Computed values

DFT-PBEsol run on RuSi (Pm-3m), interstitial O next to a vacancy of Si (remark: not checked against measurements) finished: formation energy relative to the most stable O site in the extreme Ru-rich limit, where a native defect has zero formation energy = 0.17 eV, formation energy relative to the most stable O site in the extreme Si-rich limit, where a native defect has zero formation energy = 3.28 eV, defect formation energy relative to the lowest-energy O site, with chemical potentials halfway between their extremes = 1.73 eV